Calculated properties

H2* → 2 H* on ethylbenzene-precovered Ru(10-15) (2.4 PhEt nm⁻²), 1.69 nm² cell, PhEt: ethylbenzene by harmonic transition-state theory on optB88-vdW//rev-vdW-DF2 (remark: the same calculation in rev-vdW-DF2 missed its lab check on clean surfaces' barriers; getting through the layer probably has a higher barrier; no saddle, as the path falls straight to the products) => log10 of the backward rate constant in s⁻¹ (300 °C, per site at unit coverages) 3.0, log10 of the reaction probability per collision from the gas (300 °C, if the layer doesn't block it) -1.9